Computed values

Formula; Space group; Case; Theory; Remark; Result
zincblende indium phosphide; -; N-Mg pair (N_P–Mg_In), charge -1, C3v symmetry, local vibrational mode: the highest of 4, mainly a stretch of Mg-N; r2SCAN; -; "mode kinetic energy fraction on the defect N 0.83; mode kinetic energy fraction on the defect Mg 0.15; displacement angle θ relative to ⟨111⟩ (defect N) 2 deg"
wurtzite AlN; P63mc; vacancy of N next to interstitial H, charge -1, C1 but nearly Cs symmetry, local vibrational mode: the 3rd highest of 3; r2SCAN; -; "mode kinetic energy fraction on the defect H 0.91; polar angle θ of the displacement relative to c (defect H) 12 deg"
diamond (carbon); -; C-C pair (C_i–C_i), charge 0, C1 symmetry, local vibrational mode: the 3rd highest of 5 found about its light atoms, mostly of atoms other than the defect's C and C; r2SCAN; the defect has a further local mode, which wasn't calculated; "fractional contribution to the mode kinetic energy from one C neighbor 1.28 Å from the defect's C 0.48; squared amplitude of the normalized mass-weighted eigenvector on a nearby C atom (larger value of 2 such atoms) 0.21; normalised kinetic energy distribution (KED) weight of the C atom contributing less to the mode out of 2 nearby 0.16; fraction of the mode's kinetic energy on the defect C whose nearest-C distance is the shorter 0.08; fractional contribution to the mode kinetic energy from one C neighbor 1.37 Å from the defect's C 0.05"
baddeleyite (zirconium dioxide); -; O-Si pair (O_i–Si_Zr), charge -2, at a 3-fold site of O, C1 symmetry, local vibrational mode: the 2nd highest of 3; r2SCAN; -; "fraction of the mode's kinetic energy on one O atom 1.65 Å from the defect Si atom 0.39; mode kinetic energy fraction on the defect Si 0.29; fraction of the mode's kinetic energy on one O atom 1.67 Å from the defect Si atom 0.21; fraction of the mode's kinetic energy on one O atom 1.63 Å from the defect Si atom 0.03"
beta-Si3N4; P63/m; Ge on Si's site next to Mg on Si's site, charge -1, Cs symmetry, local vibrational mode: the highest of 2, mostly of atoms other than the defect's Mg; r2SCAN; -; "fraction of the mode's kinetic energy on one N atom 1.91 Å from the defect Mg atom 0.41; fraction of the mode's kinetic energy on one N atom 1.92 Å from the defect Mg atom 0.33"
hexagonal lanthana; P-3m1; F-Al pair (F_O–Al_La), charge +1, at a 6-fold site of O, Cs symmetry, local vibrational mode: the highest of 4, mainly a stretch of O-Al; r2SCAN; -; "mode kinetic energy fraction on the defect Al 0.43; fraction of the mode's kinetic energy on an O atom 1.80 Å from the defect's Al (largest fraction among 3 such atoms) 0.32; fraction of the mode's kinetic energy on an O atom 1.80 Å from the defect's Al (2nd largest fraction among 3 such atoms) 0.10; fractional contribution to the mode's kinetic energy from the 3rd largest contributor of 3 oxygen atoms 1.80 Å from the defect's aluminum 0.08; polar angle θ of the displacement relative to c (defect Al) 88 deg"
rutile GeO2; P42/mnm; Si on Ge's site next to interstitial H, charge +1, Cs symmetry, local vibrational mode: the 3rd highest of 4, a bend or wag of H across its bond to O; r2SCAN; -; "mode kinetic energy fraction on the defect H 0.85; fraction of the mode's kinetic energy on one O atom 0.99 Å from the defect H atom 0.08; polar angle θ of the displacement relative to c (defect H) 0 deg"
diamond-cubic germanium; Fd-3m; Sn-N pair (Sn_Ge–N_Ge), at the measured lattice, charge -1, Cs symmetry, local vibrational mode: the highest of 2; r2SCAN; the structure may be metastable in r2SCAN; "mode kinetic energy fraction on the defect N 0.92; higher of the kinetic energy distribution (KED) fractions for the 2 germanium atoms 1.91 Å from the defect's nitrogen 0.04; fraction of the mode's kinetic energy on a Ge atom 1.91 Å from the defect's N atom (smaller fraction of 2 such atoms) 0.04; displacement angle θ relative to ⟨110⟩ (defect N) 0 deg"
wurtzite GaN; P63mc; interstitial O, charge -2, C3v symmetry, local vibrational mode: the 3rd highest of 3 found about its light atoms, degenerate, in a phonon gap; r2SCAN; -; "mode kinetic energy fraction on the defect O 0.21; fraction of the mode's kinetic energy on one N atom 2.36 Å from the defect O atom 0.20; fraction of the mode's kinetic energy on a nearby N atom (largest contribution among 3 such atoms) 0.12; fraction of the mode's kinetic energy on a nearby N atom (2nd largest contribution among 3 such atoms) 0.11; fraction of the mode's kinetic energy on a nearby N atom (3rd largest contribution among 3 such atoms) 0.06; polar angle θ of the displacement relative to c (defect O) 73 deg"
zincblende gallium arsenide; -; H-O pair (H_i–O_As), charge 0, C3v symmetry, local vibrational mode: the highest of 4, mainly a stretch of Ga-H; r2SCAN; the cell may be too small; "mode kinetic energy fraction on the defect H 0.99; displacement angle θ relative to ⟨111⟩ (defect H) 0 deg"
zincblende gallium phosphide; F-43m; S-N pair (S_P–N_P), charge +1, Cs symmetry, local vibrational mode: the 3rd highest of 3; r2SCAN; -; "mode kinetic energy fraction on the defect N 0.90; displacement angle θ relative to ⟨111⟩ (defect N) 3 deg"
beta-gallium(III) oxide; C2/m; H-Ti pair (H_i–Ti_Ga), charge +1, at a 6-fold site of Ga, C1 symmetry, local vibrational mode: the 2nd highest of 2, a bend or wag of H across its bond to O; r2SCAN; -; "mode kinetic energy fraction on the defect H 0.95; fraction of the mode's kinetic energy on one O atom 0.98 Å from the defect H atom 0.03"
2H-tungsten disulfide; -; C-for-S substitution, 2H polytype, at the measured lattice, charge -2, C3v symmetry, local vibrational mode: the 2nd highest of 3; r2SCAN; -; "mode kinetic energy fraction on the defect C 0.92; polar angle θ of the displacement relative to c (defect C) 2 deg"
ZnTe; F-43m; interstitial H next to interstitial H, charge 0, nearly D2d symmetry, local vibrational mode: the highest of 4, mainly a stretch of H-H; r2SCAN; -; "fraction of the mode's kinetic energy on one of the two H atoms of the defect 0.50; fraction of the mode's kinetic energy on the other of the two defect H atoms 0.50; tilt of the oscillation direction away from ⟨100⟩ for the other H atom of the defect complex 4 deg"
ordered Hf0.5Zr0.5O2; Pc; Sr-Si pair (Sr_Hf–Si_Hf), polar orthorhombic phase, Hf and Zr in alternate (001) planes, charge -2, C1 symmetry, local vibrational mode: the highest of 3; r2SCAN; -; "KE(O)/KE(mode) for O at 1.66 Å from defect Si (higher ratio of 2 such atoms) 0.43; kinetic energy distribution (KED) fraction for the more weakly contributing of 2 O atoms located 1.66 Å from the defect Si 0.26; mode kinetic energy fraction on the defect Si 0.22"
2H-tungsten diselenide; P63/mmc; N-N pair (N_Se–N_Se), 2H polytype, at the measured lattice, charge 0, Cs symmetry, local vibrational mode: the 8th highest of 8, mostly of atoms other than the defect's N and N, in a phonon gap; r2SCAN; -; "higher of the kinetic energy distribution (KED) fractions for the 2 tungsten atoms 2.00 Å from the defect's nitrogen 0.16; kinetic energy fraction of the mode localised on the largest contributor of the 3 W neighbours at 2.02 Å from the defect N 0.13; 2nd largest fractional contribution to the mode kinetic energy among the 3 W neighbours 2.02 Å away from the N of the defect 0.13; 3rd largest fractional contribution to the mode kinetic energy among the 3 W neighbors 2.02 Å away from the N of the defect 0.08; fraction of the mode's kinetic energy on a W atom 2.00 Å from the defect's N atom (smaller fraction of 2 such atoms) 0.07; fraction of the mode's kinetic energy on a nearby Se atom (largest contribution among 3 such atoms) 0.06"
sphalerite (zinc sulphide); -; H-Al pair (H_i–Al_Zn), charge 0, C3v symmetry, local vibrational mode: the 4th highest of 5, in a phonon gap; r2SCAN; -; "fraction of the mode's kinetic energy on one S atom 2.58 Å from the defect Al atom 0.28; mode kinetic energy fraction on the defect Al 0.14; fraction of the mode's kinetic energy on a nearby Zn atom (largest contribution among 3 such atoms) 0.07; fraction of the mode's kinetic energy on a nearby Zn atom (2nd largest contribution among 3 such atoms) 0.07; fraction of the mode's kinetic energy on a nearby Zn atom (3rd largest contribution among 3 such atoms) 0.07; fraction of the mode's kinetic energy on an S atom 2.31 Å from the defect's Al (largest fraction among 3 such atoms) 0.05"
bixbyite indium(III) oxide; Ia-3; O-Ti pair (O_i–Ti_In), charge -1, C1 symmetry, local vibrational mode: the highest of 4; r2SCAN; -; "mode kinetic energy fraction on the defect O 0.58; modal KE fraction (O neighbor, 2.44 Å from defect O) 0.17; fraction of the mode's kinetic energy on a Ti atom 1.79 Å from the defect's O atom 0.08; modal KE fraction (O neighbor, 2.48 Å from defect O) 0.08; modal KE fraction (O neighbor, 2.62 Å from defect O) 0.03; modal KE fraction (O neighbor, 2.38 Å from defect O) 0.02"
wurtzite zinc oxide; P63mc; Si-Cu pair (Si_Zn–Cu_Zn), charge +1, C1 symmetry, local vibrational mode: the 3rd highest of 6; r2SCAN; -; "mode kinetic energy fraction on the defect Si 0.44; fraction of the mode's kinetic energy on an O atom 1.67 Å from the defect's Si (largest fraction among 3 such atoms) 0.30; fraction of the mode's kinetic energy on an O atom 1.67 Å from the defect's Si (2nd largest fraction among 3 such atoms) 0.21; fractional contribution to the mode's kinetic energy from the 3rd largest contributor of 3 oxygen atoms 1.67 Å from the defect's silicon 0.02; polar angle θ of the displacement relative to c (defect Si) 29 deg"
4H-silicon carbide; P63mc; vanadium-for-Si substitution adjacent to a C-on-Si antisite, 4H polytype, charge -1, C1 symmetry, local vibrational mode: the 2nd highest of 5 found about its light atoms, mostly of atoms other than the defect's C, in a phonon gap; r2SCAN; the defect has a further local mode, which wasn't calculated; "fractional contribution to the mode kinetic energy from one C neighbor 1.67 Å from the defect's C 0.31; fractional contribution to the mode kinetic energy from one C neighbor 1.70 Å from the defect's C 0.11; fractional contribution to the mode kinetic energy from one C neighbor 1.69 Å from the defect's C 0.09; mode kinetic energy fraction on the defect C 0.04; kinetic energy fraction of the mode localized on a C atom near the defect 0.03"
periclase (magnesium oxide); -; vacancy-B pair (V_O–B_Mg), charge +2, Cs symmetry, local vibrational mode: the 2nd highest of 4; r2SCAN; -; "mode kinetic energy fraction on the defect B 0.74; KE(O)/KE(mode) for O at 1.41 Å from defect B (higher ratio of 2 such atoms) 0.12; kinetic energy distribution (KED) fraction for the more weakly contributing of 2 O atoms located 1.41 Å from the defect B 0.11; displacement angle θ relative to ⟨110⟩ (defect B) 2 deg"
θ-aluminum oxide; C2/m; H-Si pair (H_i–Si_Al), charge 0, C1 symmetry, local vibrational mode: the 3rd highest of 3, a bend or wag of H across its bonds to Si and Al; r2SCAN; -; "mode kinetic energy fraction on the defect H 0.94; fraction of the mode's kinetic energy on one O atom 1.70 Å from the defect Si atom 0.03"
cubic yttria; -; H-Hf pair (H_i–Hf_Y), charge -1, C1 symmetry, local vibrational mode: the 2nd highest of 3; r2SCAN; -; "mode kinetic energy fraction on the defect H 0.97; displacement angle θ relative to ⟨111⟩ (defect H) 17 deg"
cubic boron arsenide; F-43m; H-Be pair (H_i–Be_B), charge 0, Cs symmetry, local vibrational mode: the 2nd highest of 5, mainly a stretch of As-H; r2SCAN; -; "mode kinetic energy fraction on the defect H 0.91; mode kinetic energy fraction on the defect Be 0.06; fraction of the mode's kinetic energy on one As atom 1.65 Å from the defect H atom 0.02; displacement angle θ relative to ⟨110⟩ (defect H) 16 deg"